Be2TlBO3F2 (space group R32, no. 155)
functional: HSE
computed smallest valence-to-conduction band gap at the same k-point: 6.512 eV

Rb2O6IBr (space group R3m)
functional: r²SCAN
cell parameter a: 6.318 angstrom
c lattice constant: 16.03 angstrom
theoretical density: 4.259 g/cc
mean nearest-neighbor separation: 2.006 angstrom
minimum distance from I to its nearest neighbors: 1.809 angstrom
largest I–ligand distance in the first coordination shell: 1.809 angstrom

GaAlP2 (space group P-4m2)
functional: GFN1-xTB (tight binding)
atomic volume: 21.9 Å³/atom

elemental sulfur (space group P3121, no. 152)
functional: PET-MAD-S 1.6+D3(BJ) (machine-learned potential)
K0: 14 GPa
experiment: S (orthorhombic, Fddd): bulk modulus = 7.7 GPa